monoclinic HfO2, Ca(Hf)–Cu(i) center, charge 0, spin 1/2, about C1 symmetry, nucleus: O with 1 Cu at 1.90 Å, 2 Hf at 2.06 to 2.14 Å and 1 Ca at 2.33 Å, 1.9 Å from the atom with the most spin | r2SCAN on HSE06 geometries | quadrupolar coupling constant χ of oxygen-17 -3.93 MHz | ∫(ρ↑ − ρ↓) dV over the atom's Voronoi cell 0.097 electrons
bare Co(0001), ordered monolayer of the thiol C12H26S (R-SH → RS* + ½ H2, R = dodecyl), 4.76 molecules per nm², 1 per cell | rev-vdW-DF2 (remark: this kind of calculation missed its lab check) | film thickness from the topmost atom of the uncoated substrate to the topmost atom of the monolayer, ignoring hydrogen 14.2 angstrom
shorted capacitor of polar (Pca21) ZrO2 (001) on Ti-ended TiN(111) and under Mo(110), 8 cation planes thick, rock-salt TiN and bcc Mo strained to fit the film, abrupt single-domain model, polarization counted from cubic fluorite, at the bottom electrode | PBEsol on r2SCAN+rVV10 geometries (remark: the same calculation in r2SCAN+rVV10 missed its lab check; a band edge is near the Fermi level in r2SCAN+rVV10, so carriers may spill into the film; electrons in the film probably pin an interface's barrier; includes any change in the interface's bonding) | electron barrier change ΔΦn upon polarization switching (away from the electrode minus toward it) 0.52 eV
S on Si's site with added H near the interface of pseudomorphic Si0.75Ge0.25 on Si(001), in the silicon, 3.4 Å away from interface 1 | r²SCAN (remark: one site in one model; shallow levels aren't counted) | equilibrium charge state with EF = E_VBM of Si0.75Ge0.25 1 e | lowest-energy charge state with the Fermi level at the Si0.75Ge0.25 CBM 0.00 e
polar orthorhombic (Pca21) ZrO2 with Lu on 6.25% of the cation sites and compensating vacancies on 1.56% of the O sites, (111) film at -2% biaxial strain, one quasi-random Zr30Lu2O63 cell, uniform polarization reversal with oxygen crossing the cation planes, through Pbcm | r2SCAN+rVV10 (remark: not checked against measurements) | energy barrier for polarization reversal 122.4 meV per formula unit | ΔE between final and initial polarization states, E_final − E_initial, with dopants kept on their original sites 6.8 meV per formula unit | switched charge density along c divided by two (Ps) 65.7 μC cm⁻² | out-of-plane spontaneous polarisation 39.1 μC cm⁻²
solid Al2Mg(acac)4(OiPr)4, molecular crystal, space group Ccce, 2 formula units per primitive cell | r2SCAN-D4//rev-vdW-DF2 (remark: the same calculation in rev-vdW-DF2 missed its lab check on differences between like compounds) | vibrationless sublimation energy Δ_subE at 0 K 169.0 kJ/mol | solid-to-gas enthalpy change at 298 K 166.6 kJ/mol | D4 London dispersion contribution to the sublimation energy (no vibrations) 126.0 kJ/mol
wurtzite BeO (space group P63mc), B on Be's site next to interstitial H, charge -4, C1 symmetry, local vibrational mode: the 2nd highest of 2, a bend or wag of H across its bond to B | RPBE at r2SCAN's lattice (remark: the structure may be metastable in r2SCAN) | harmonic vibrational frequency 1195 cm^-1
non-crystalline In–Ga–Zn oxide with [In]:[Ga]:[Zn] = 3:2:1, O atom (bonded to 1 Ga and 2 Zn; 3.23 Å from the defect) at an O vacancy holding one H (charge -1; as H on metal; the missing O was bonded to 1 In, 1 Ga and 2 Zn; nearest metals Ga at 1.8 Å, Zn at 2.1 Å, In at 2.4 Å, Zn at 2.7 Å and Ga at 3.2 Å) | r²SCAN (remark: such values missed their lab check; a learned potential made the glass; it may ionize in a larger cell; metals trap two of the electrons, and in HSE06 such forms are almost never as stable as charge +1; the sign means little, as η is near 1) | ¹⁷O quadrupolar coupling constant C_Q -3.97 MHz | electric field gradient asymmetry parameter 0.90
HfC (space group Fm-3m, cubic), B trapped at a vacancy of Hf, B coordination: 4 C, host C off-site | r²SCAN | smallest ħω of the three localized B modes in a rigid host lattice 40 meV | second-lowest of the three local vibrational mode energies of B (host atoms fixed) 56 meV | ħω_max of the three B modes (fixed host) 94 meV
otherwise H-covered InN(0001), reaction Ga(C2H5)3(g) + NH2* → NH(Ga(C2H5)2)* + C2H6(g) (exchange with a surface group; the two bonds swap partners) at a surface In atom, H on three top atoms in four, a neighbouring In bears H, 1.30 nm² cell | r2SCAN+rVV10 (remark: not checked against measurements; a higher saddle may lie on the way; a lower path may exist; the saddle covers only a later part of the step; the surface rearranged as it relaxed) | ΔE‡ (from the start of the path) 1.79 eV | ETS − E(separated reactants) -0.75 eV
SiHCl3 adsorbed on bare bixbyite In2O3(111), coverage 0.56 per nm², intact | HSE06-D3//r2SCAN+rVV10 (remark: not checked against measurements; at best metastable, as a reacted form is lower in r2SCAN+rVV10) | Ead (negative values indicate attraction to the surface) -1.55 eV
HCOOH on Me-amd-precovered Ru(0001) (3.1 Me-amd/nm²), 1.59 nm² cell, Me-amd: N,N'-dimethylacetamidinate | rev-vdW-DF2 | total net Bader charge summed over the adsorbate atoms -0.18 e | adsorption-induced work function shift Δφ 0.57 eV | highest harmonic vibrational frequency of the adsorbate 2790 cm^-1
amorphous In-Ga-O with In:Ga = 2:1, O atom (bonded to 3 In and 1 Ga; 2.70 Å from the defect) at interstitial H (charge +1; as a hydroxyl; nearest metals In at 2.5 Å, In at 2.5 Å, In at 2.6 Å, In at 2.9 Å and Ga at 3.0 Å) | HSE06 on r2SCAN geometries (remark: such values missed their lab check; a learned potential made the glass; the sign means little, as η is near 1) | ¹⁷O quadrupolar coupling constant C_Q 2.36 MHz
bare Mo(110), C atom (in C4H12N2Ti; bonded to 3 H and N; C-N 1.46 Å; one of 3 alike) of the adsorbed product of the step Ti(NMe2)3* → Ti(NMe2)2* + NMe2* (earlier: Ti(NMe2)4 dissociates at its bond to NMe2), coverage 0.89 per nm² | RPBE ΔSCF on r2SCAN+rVV10 geometries (remark: its lab check passed, but had no case like this; the product may have lower forms) | binding energy of the C 1s photoemission line (zero at the Fermi level, calibrated using one measured line) 285.50 eV
Ge, Ir(Ge), neutral charge state, 1 unpaired electron, defect concentration 1 × 10²⁰ cm⁻³, T = 300 K, RTA | PBEsol (partly with r2SCAN force constants) + T-matrix and Boltzmann transport (remark: the same calculation in r2SCAN missed its lab check; leaves out scattering by the defect's spin or reorientation; from a small supercell, whose images affect the defect strongly; the host's gap nearly or wholly closes in this functional; sensitive to a small gap between the defect's levels) | frequency below which phonons contribute 50% of κL 0.89 THz | cutoff phonon mean free path for 50% accumulation of κ_lat 730 nm
α-Al2O3 (space group R-3c, rhombohedral), vanadium incorporated on the Al sublattice, neutral defect with 2 unpaired electrons | r²SCAN | distance between V and its 3 nearest O neighbours 1.94 angstrom | V–O stretching force constant for the 3 nearest O neighbors 8.7 eV/Å² | V–O distance (4th to 6th nearest O atoms) 2.04 angstrom | V–O stretching force constant for the 4th to 6th nearest O atoms 5.6 eV/Å²
monoclinic ZrO2 (space group P21/c, monoclinic), Bi(Zr), total magnetization (μB): 0 for q = +1, 1 for q = 0 | HISS + one-dimensional multiphonon theory with HSE06 coupling (remark: one charge is never the lowest (negative U); the host also self-traps holes; other routes probably dominate; depends on where the coupling is taken; such values missed their lab check badly, and real capture can be far faster) | direct multiphonon hole capture cross-section at room temperature, charge state 0 8.8e-22 cm²
NaTaO3 in its perovskite form, biaxially strained (001) film (+2%), Amm2, pc axes labelled so that a ≤ b, one domain, 0 K, fixed strain | LDA (remark: the same calculation in r2SCAN+rVV10 missed its lab check; the cell is polar, so this may be a frozen ferroelectric's response; its symmetry isn't settled; the soft mode is very sensitive to the pseudopotentials) | ΔD/(ε0 ΔE) normal to the film between E = ±1 MV/cm 76.6 | induced out-of-plane polarisation at a field of 1 MV/cm 6.69 μC cm⁻² | energy stored per unit volume at a through-thickness field of 1 MV/cm 3.10 J/cm³
bare monoclinic WO3(001), ordered monolayer of the carboxylic acid C12H25NO2 (R-COOH → RCOO* + H*, R = 11-aminoundecyl, H* on a surface anion) | BEEF-vdW on rev-vdW-DF2 geometries (remark: this kind of calculation missed its lab check; at one density or more, protons moved, so the layer isn't quite the equation's product) | optimal packing density in terms of energy per molecule, comparing 1.84 and 3.69 3.69 molecules/nm²
reaction Al(N(CH3)2)3* → Al(N(CH3)2)2* + N(CH3)2* on Al-terminated θ-CuAl2(001) precovered with 3.3 (Cp) per nm², lateral cell area: 1.83 nm² | r2SCAN+rVV10//rev-vdW-DF2 (remark: the same calculation in rev-vdW-DF2 missed its lab check on clean surfaces' barriers; the surface itself rearranges; the layer rearranges into a higher form than its reference, and a lower one may exist; the search may have missed a lower arrangement of the layer; it binds differently on the clean surface) | transition-state energy relative to that on the clean surface, both referenced to the gas phase 2.73 eV
superlattice of alternating (110) layers of perovskite SrTiO3 and SrSnO3, repeat unit of 1 then 1 cation layers, unstressed, symmetry P21, pseudocubic cell with b ≥ a | PBEsol (remark: not checked against measurements; omits the quantum motion that keeps real SrTiO3 non-polar) | mean polar off-centring of titanium along the a axis 0.000 angstrom | mean Ti polar displacement along the b axis 0.000 angstrom | avg. Ti polar shift ∥ c 0.161 angstrom | P_ion (formal charges) 12.5 μC cm⁻²
adsorbate-free W(110) surface, ordered monolayer of the carboxylic acid C19H38O2 (R-COOH → RCOO* + ½ H2, R = octadecyl) | r2SCAN+rVV10 on rev-vdW-DF2 geometries (remark: not checked against measurements; a small difference, which magnifies errors; at one density or more, a carboxylate has bent over, and binds through its carbon too) | grafting energy per additional molecule between grafting densities of 4.04 and 4.72 nm⁻² (negative = favourable) -4.4 eV
OH-terminated α-cristobalite SiO2(101) with 4.9 single Si-OH groups per nm², gain peak (mostly the O-H stretch of OH bonded to Si) in the infrared difference spectrum (after less before, reacting groups only, field normal to the surface, 20 cm-1 line width) of the step O-SiMe3* + MoO2Cl2 → O-MoO2Cl* + SiMe3Cl (earlier: SiMe3(NMe2) binds at O-H and loses NMe2 as HNMe2), A_cell = 1.6 nm² | r2SCAN+rVV10 (remark: not checked against measurements; the product may have lower forms) | IR band strength gained per cell, quoted for a single line with the same peak height 42 km/mol
bare (110) facet of InAs, band of the Hf-Cl stretch of Cl bonded to Hf (the lower in wavenumber of 2 such; one mode per cell) at the reacting site after the step HfCl4 → HfCl3* + Cl*, A_cell = 1.6 nm² | r2SCAN+rVV10 (remark: the product may have lower forms) | d_avg of the bonds involved in the stretching mode 2.333 angstrom